the reaction Co(tmeda)Cl2* + Si* → Co(tmeda)Cl* + SiCl* on Si-terminated CoSi2(111), tmeda: tetramethylethylenediamine
functional: optB88-vdW//rev-vdW-DF2
remark: the same calculation in rev-vdW-DF2 missed its lab check; the barrier may be too low, as DFT didn't follow the whole path; a lower minimum lies just before the saddle; the top lies below the separated reactants or products
activation energy relative to the separately adsorbed reactants: -0.08 eV

amorphous Ga-Zn oxide (Ga:Zn = 1:1), O atom (bonded to 2 Ga and 2 Zn; 3.76 Å from the defect) at interstitial H (charge +1; as a hydroxyl; nearest metals Zn at 2.2 Å, Ga at 2.3 Å, Zn at 2.4 Å, Zn at 2.6 Å and Ga at 2.6 Å)
functional: DFT-r2SCAN
remark: such values missed their lab check; a learned potential made the glass
¹⁷O quadrupolar coupling constant C_Q: 2.47 MHz
quadrupole asymmetry parameter η: 0.33

substitutional Zn at the Σ5(210)[001] symmetric tilt grain boundary in fcc Cu, Zn at one atom per 0.14 nm² of GB, loading along the GB normal at 0 K, no Poisson relaxation, 30-site bicrystal cell, narrowest dimension 3.6 Å, GB separation 12 Å, strain from clean bicrystal length L_0, σ > 0 in tension
functional: DFT-r2SCAN
normal stress under 18% tensile strain: 18.2 GPa
normal stress under 19.5% tensile strain: 18.4 GPa

α-Ga2O3 (R-3c) with Zr on 1.56% of the Ga sites (6.5×10²⁰ cm⁻³), periodic array of neutral dopants, at the undoped r2SCAN lattice, no spin-orbit coupling
functional: DFT-r2SCAN
remark: the same calculation in HSE06 missed its lab check
theoretical E_g(doped) − E_g(undoped), taken between host-like band edges: 0.059 eV

Si3Ge (P-4m2) doped with manganese to 7.5×10²⁰ cm⁻³ (6.25% of the germanium sites), ordered alloy, neutral dopants in a periodic supercell, undoped r2SCAN lattice parameters
functional: DFT-r2SCAN
remark: not checked against measurements
mean lattice strain Δa/a on cell relaxation: 0.025 %
stress-free strain along c: 0.590 %
stress-free strain perpendicular to c: -0.258 %
dopant lattice expansion coefficient β = (Δa/a)/N: 0.33 Å^3
theoretical bandgap shift caused solely by the dopants' lattice strain: -0.041 eV

SiO2(101) (α-cristobalite, 4.9 single silanols/nm²), band of the skeletal bend at CH bonded to two C and Hf (mixed with the bend of CH bonded to two C and Hf; skeletal bend at Hf bonded to five C and three O; the higher in wavenumber of 2 such; 2 modes per cell) at the reacting site after the step O-Hf(C5H5)(NMe2)(OH)* + H2O → O-Hf(C5H5)(OH)2* + HNMe2 (earlier: HfCp(NMe2)3 binds at O-H and loses NMe2 as HNMe2, then H2O replaces the grafted group's NMe2 with OH, releasing HNMe2), in-plane cell area of 1.6 nm²
functional: DFT-PBEsol
remark: not checked against measurements; the product may have lower forms; rough, from few k-points
per-cell infrared absorption intensity summed over x and y in the surface plane: 0.5 km/mol

reaction SiH3CH3* → CH3* + SiH3* on Si-terminated PtSi(011) (axes b < a < c) precovered with 6.3 Cl per nm², in-plane cell area 1.58 nm²
functional: rev-vdW-DF2
remark: this method missed its lab check on clean surfaces' barriers; only an estimate, as no saddle converged
energy of the activated complex relative to the reactant in the gas phase: 1.86 eV

hydroxylated monoclinic ZrO2(001), with 7.5 bridging OH per nm², surface O atom (bonded to 2 Zr, and to Zr of the adsorbate; 0.7 Å below the adsorbate-free surface's top heavy atom; one of 2 alike) beside the adsorbed product of the step O-H* + Zr(NMe2)4 → O-Zr(NMe2)3* + HNMe2, coverage 0.93 per nm²
functional: HSE06 ΔSCF on r2SCAN+rVV10 geometries
remark: its lab check passed, but had no case like this; the product may have lower forms
O 1s BE (vs. E_vac of the adsorbate-free surface, one-point calibration to experiment): 534.62 eV
binding energy offset of the oxygen 1s photoemission peak from the substrate's own peak: -0.43 eV

hydroxyl-covered wurtzite-type ZnO(0001) bearing 5.6 bridge-bonded OH groups per square nanometer, surface Zn atom (bonded to 3 O, and to N of the adsorbate; 1.4 Å below the adsorbate-free surface's top heavy atom) beside intact adsorbed pyridine, coverage 0.92 × 10¹⁴ cm⁻²
functional: PBEsol ΔSCF on r2SCAN+rVV10 geometries
remark: the slab has an unscreened polarization field; the slab's own field lowers the top's lines by roughly 0.2 eV against the substrate's; a bond of the surface opens
binding energy offset of the zinc 2p3/2 photoemission peak from the substrate's own peak: 0.27 eV

bixbyite In2O3 (Ia-3), Ir on In's site, charge +3, spin 3/2, on the In site with 6 O at a mean 2.18 Å, about S6 symmetry, nucleus: In with 6 O at 2.12 to 2.29 Å, 6.11 Å from the atom with the most spin, mean of 6 alike
functional: r2SCAN on HSE06 geometries
remark: the isotropic part lacks core polarization
isotropic part of the ¹¹⁵In hyperfine interaction: -3.31 MHz
axial component of the ¹¹⁵In hyperfine tensor, (A∥ − a_iso)/2: 0.17 MHz

an O vacancy with added H near the interface of amorphous ZrO2 on amorphous Al2O3, 0.6 Å into the amorphous ZrO2 from interface 1
functional: HISS
remark: one site in one model; a lower structure may be missing; the passivant doesn't stay bonded at the defect; a nearby site is lower; a lower state of another sort isn't counted; includes a wider rearrangement of the stack; its depth differs with its charge; not checked against measurements
reaction energy for defect passivation using H2 molecules as source or sink of atoms, Fermi level at the middle of the amorphous ZrO2 band gap (exothermic negative): -0.62 eV

bare (110) surface of NiAl, ordered monolayer of the phosphonic acid C12H24F3O3P (R-PO(OH)2 → RPO3H* + ½ H2, R = 12,12,12-trifluorododecyl), areal density 2.89 nm⁻², 1-molecule supercell
functional: r2SCAN+rVV10 on rev-vdW-DF2 geometries
remark: not checked against measurements
reaction energy per molecule relative to the uncoated surface and gas-phase molecules (negative = favorable): -3.35 eV
Φ_bare: 4.88 eV

Si(100)-(2×1) with two F atoms per dimer, one at each end, O atom (in C2H5O; bonded to C, and to Si of the surface) of reacted Si(OEt)4 (split into C6H15FO3Si (with F from the slab, with no bond to the surface) and C2H5O (on Si)), coverage 0.85 × 10¹⁴ cm⁻²
functional: r2SCAN ΔSCF on r2SCAN+rVV10 geometries
remark: its lab check passed, but had no case like this; other products may be lower
O 1s BE (vs. E_vac of the adsorbate-free surface, one-point calibration to experiment): 537.30 eV

B1 N1 (F-43m), knocked-on boron atom, [1 1 0.17] knock-on in a 184-atom cell at 0 K, 4-fold coordinated by N, launched 28° from the vector to a bonded neighbour, initial line of flight passing 0.3 Å from the B atom 2.5 Å ahead
functional: r2SCAN molecular dynamics
remark: not checked against measurements; from the kinematics of one head-on collision with a free atom
lowest H ion impact energy that can deliver the threshold recoil for any residual damage: 157 eV
lowest He ion impact energy that can deliver the threshold recoil for any residual damage: 62.2 eV
lowest B ion impact energy that can deliver the threshold recoil for any residual damage: 49.1 eV
lowest F ion impact energy that can deliver the threshold recoil for any residual damage: 53.1 eV
lowest Ar ion impact energy that can deliver the threshold recoil for any residual damage: 73.2 eV
lowest As ion impact energy that can deliver the threshold recoil for any residual damage: 111 eV

amorphous GaZnO_x (Ga/Zn = 1/2), Zn atom (bonded to 5 O at 1.97 to 2.30 Å), defect-free, melt-quenched sample 5
functional: LAK on r2SCAN geometries
remark: such values missed their lab check; a learned potential made the glass
⁶⁷Zn NQCC (C_Q): -15.7 MHz

SiC (F-43m), B on Si's site at the Si core of the 30° Shockley partial, Burgers vector 1/6⟨112⟩, line along ⟨110⟩, glide plane (111), core structure: glide set, with its core atoms paired along the line, one defect per 12.3 Å of line
functional: dielectric-dependent r2SCAN hybrid on r2SCAN geometries
remark: the same calculation in r2SCAN missed its lab check in Si
defect–dislocation binding energy at midgap E_F, q = +1 at the core and q = -1 in the bulk, positive for attraction: 2.24 eV